Calculated properties

Formula & Space group & System & Functional & Remark & Result \\
\hline
hydroxylated (0001) surface of α-quartz SiO$_{2}$ with 9.7 geminal silanol groups nm⁻² & - & etch step (*O)2Si(OH)2 + HF(g) + HF(g) → (*O)2SiF(OH) + HF(g) + H2O(g) (HF replacing OH, with a second HF as the proton's relay), 1.44 nm² supercell & transition-state theory on ωB97M-V//r2SCAN+rVV10 with a CCSD(T) cluster correction & r2SCAN+rVV10 missed its lab check on barriers & log10 of the first-order rate constant in s⁻¹ for reaction of the adsorbed reactant at 25 °C -3.8; log10 of the first-order rate constant in s⁻¹ for reaction of the adsorbed reactant at 250 °C 2.9; log10 of the first-order rate constant in s⁻¹ for reaction of the adsorbed reactant at 600 °C 6.4 \\
Si$_{2}$CN$_{4}$ & Aea2, #41 & interstitial Mo atom (Mo$_{i}$) & r2SCAN with HSE06 band edges & a lower state may be missing; less sure for a partly filled d or f shell; a charge may not be stable; an unsure finite-size correction; the carriers may be the host's own; the host's gap may be too narrow & (3−/4−) thermodynamic transition level above the valence band edge 5.52 eV; (3−/4−) thermodynamic transition level below the conduction band edge 0.26 eV \\
amorphous In-Ga-Zn oxide (In:Ga:Zn = 3:2:1) & - & O atom (bonded to 3 In and 1 Zn; 2.95 Å from the defect) at an O vacancy (charge +2; the missing O was bonded to 1 In and 2 Ga; nearest metals Ga at 1.7 Å, In at 2.4 Å, Ga at 2.9 Å, Ga at 3.0 Å and In at 3.4 Å) & DFT-r2SCAN & not checked against measurements; a learned potential made the glass; includes a lasting rearrangement of the glass; without the cell's charged background, about 0.2 eV higher per unit of positive charge; with the core hole its sign may differ & initial-state ΔBE(O 1s) vs. the O mean in the defect-free film 0.81 eV; defect-induced initial-state shift in the O 1s binding energy of the same atom 0.23 eV \\
Cl/Si$_{0.5}$Ge$_{0.5}$(100)-(2×1) at a coverage of one Cl on each dimer atom & - & etch step (*Si)SiCl3 → *SiCl + SiCl2(g) (SiCl2 leaving; once the site has reacted with 2 HCl), reacting Si with initial Si–Cl 2.04, 2.04, 2.04 Å and Si–Si 2.38 Å, 2.04 Å and 2.38 Å bonds cleaved, 1.22 nm² supercell & HSE06-D3(BJ)//r2SCAN+rVV10 & includes the strain of a crowded layer; its k-points omit Γ, so the gap may be too wide; may include the relief of strain in an etched pit; one random arrangement of the alloy & calculated band gap E$_{g}$ of the thin slab after reaction (surface states included, any gas-phase product removed) 2.09 eV; vacuum-aligned highest occupied level of the product slab, free of gaseous products -6.57 eV; vacuum-aligned lowest unoccupied level of the product slab, free of gaseous products -4.48 eV \\
Ru & P6$_{3}$/mmc, #194 & B atom adsorption on the (0001) surface, unreconstructed, with the B step (close-packed, with a triangular microfacet), on the vicinal (01-19) surface with terraces 10.5 Å wide on average, between A and B steps in turn, one B per 8.1 Å of step & r2SCAN+rVV10 on rescaled PBEsol geometries & this method missed its lab check & terrace-to-step segregation energy (lowest-energy site on each, positive for enrichment at steps) 0.23 eV; change in step line energy upon B segregation from the terrace to the step edge -28 meV/Å; base-10 logarithm of the occupation of the most favourable step site relative to the most favourable terrace site (dilute Boltzmann approximation, 25 °C) 3.9; base-10 logarithm of the occupation of the most favourable step site relative to the most favourable terrace site (dilute Boltzmann approximation, 200 °C) 2.4; base-10 logarithm of the occupation of the most favourable step site relative to the most favourable terrace site (dilute Boltzmann approximation, 400 °C) 1.7 \\
quartz-type GeO$_{2}$ & - & vacancy-H pair (Va$_{O}$–H$_{i}$), charge -1, atom: Ge with 3 O at 1.78 to 1.80 Å and 1 Ge at 2.51 Å, 1.5 Å from the defect & PBEsol ΔSCF on r2SCAN geometries & such values missed their lab check & Ge 2p core-level shift relative to the perfect crystal -1.24 eV \\
BN & F-43m & interstitial Si, charge +2, no free-carrier scattering & HSE06 (partly with r2SCAN force constants) + T-matrix and Boltzmann transport & the same calculation in r2SCAN missed its lab check on dopants that give free carriers; the defect's scattering is probably a little low; from a small supercell, whose images affect the defect strongly & critical defect concentration for a 10% drop in κ$_{L}$ at 300 K 1.5e+18 cm^-3; critical defect concentration for a 50% drop in κ$_{L}$ at 300 K 2.3e+19 cm^-3 \\
the aqueous cleavage of the Si-N bond of Si(OH)2F-NHSiH3 (a cluster model of silicon nitride) by HO2⁻ (keeping its O-O bond) & - & 3 further explicit waters, etchant at 1 mol/L, associative path & ωB97M-V/C-PCM//B3LYP-D4 & this method missed its lab check; in ωB97M-V/SMD it lies below a neighboring minimum, so is no barrier from that side & relative Gibbs energy of TS2 (hydrogen transfer, 25 °C, separated reactants as zero) 4.7 kJ mol⁻¹ \\